{"formula": "Al(111) on a hexagonal MoS2(0001) substrate", "xc": "r2SCAN+rVV10", "shortest distance across [Å]": 2.80, "interface dipole [eV]": -0.671}
{"formula": "Ni(111)–baddeleyite-structured HfO2(−111) interface", "xc": "r2SCAN+rVV10", "spacing [Å]": 1.50}
{"formula": "vertical PbO/PtTeS heterostructure of monolayers", "xc": "r2SCAN+rVV10 with HSE06 band edges", "remark": "unreliable, as it has next to no gap; this method failed a lab check: barrier for holes", "hole barrier from the lower sheet into the upper [eV]": -0.244}
{"formula": "InP(111)A/Li2O(111) interface, lattice match 2", "xc": "r2SCAN+rVV10 with HSE06 band edges", "valence offset (film less substrate) [eV]": 2.12, "conduction offset (film less substrate) [eV]": -3.16}